First-principles data

| compound | symmetry | method | remark | result |
|---|---|---|---|---|
| Ag$_2$SnSeS$_2$ | Cmc2$_1$ | r²SCAN + spin-orbit coupling | The undoped crystal's own electrons and holes change the coefficient by 10 μV/K or more up to 10¹⁹ per cm³ at 600 K and up to 10²⁰ at 900 K, and the second set's often at heavier doping and lower temperature too. Those values, of which some even have their sign reversed, hang on the gap, and on giving electrons and holes the same relaxation time. r2SCAN usually makes a gap too narrow. HSE06 gives these bands a gap of 1.04 eV | undoped carriers of each sign (300 K) 1.4e+15 per cm³; undoped carriers of each sign (600 K) 3.9e+17 per cm³; undoped carriers of each sign (900 K) 3.3e+18 per cm³ |
| Rb3Au3Sb2 | R-3m | HSE06 + spin-orbit coupling | - | undoped carriers of each sign (900 K) 1.4e+16 per cm³ |
| Y$_6$PdBr$_{10}$ | P$\bar{1}$ | HSE06 + spin-orbit coupling | - | undoped carriers of each sign (600 K) 1.1e+17 per cm³; undoped carriers of each sign (900 K) 2.7e+18 per cm³ |
| Ba$_3$SrCa$_2$Te$_6$ | C2/m | r²SCAN + spin-orbit coupling | - | undoped carriers of each sign (900 K) 3.1e+15 per cm³ |
| BiSbS$_3$ | Pnma | HSE06 + spin-orbit coupling | - | undoped carriers of each sign (900 K) 4.5e+16 per cm³ |
| Zn$_2$SiTe$_4$ | I$\bar{4}$2m | r²SCAN + spin-orbit coupling | - | undoped carriers of each sign (900 K) 2.7e+16 per cm³ |
| LaZnSbO | P4/nmm | HSE06 + spin-orbit coupling | - | undoped carriers of each sign (300 K) 4.7e+15 per cm³; undoped carriers of each sign (600 K) 5.4e+17 per cm³; undoped carriers of each sign (900 K) 3.7e+18 per cm³ |
| antiperovskite Ca$_3$SnO | Pm$\bar{3}$m | HSE06 + spin-orbit coupling | - | undoped carriers of each sign (300 K) 2.5e+16 per cm³; undoped carriers of each sign (600 K) 8.8e+17 per cm³; undoped carriers of each sign (900 K) 4.2e+18 per cm³ |
| YNiBC | P4/nmm | r²SCAN + spin-orbit coupling | The undoped crystal's own electrons and holes change the coefficient by 10 μV/K or more up to 10²¹ per cm³ at 300 K, up to 10²¹ at 600 K and up to 10²¹ at 900 K, and the second set's often at heavier doping and lower temperature too. Those values, of which some even have their sign reversed, hang on the overlap, and on giving electrons and holes the same relaxation time. r2SCAN can close a real gap. HSE06 gives these bands no gap | undoped carriers of each sign (300 K) 2.2e+21 per cm³; undoped carriers of each sign (600 K) 2.3e+21 per cm³; undoped carriers of each sign (900 K) 2.4e+21 per cm³ |
| Ca$_6$AlN$_5$ | P6$_3$/mcm | HSE06 + spin-orbit coupling | - | undoped carriers of each sign (900 K) 1.4e+16 per cm³ |
| ErAgSi | P-62m | HSE | - | undoped carriers of each sign (300 K) 2.2e+20 per cm³; undoped carriers of each sign (600 K) 2.7e+20 per cm³; undoped carriers of each sign (900 K) 3.4e+20 per cm³ |
| Sc$_2$Te$_3$ | R$\bar{3}$ | HSE06 + spin-orbit coupling | - | undoped carriers of each sign (300 K) 5.6e+14 per cm³; undoped carriers of each sign (600 K) 3.7e+17 per cm³; undoped carriers of each sign (900 K) 4.1e+18 per cm³ |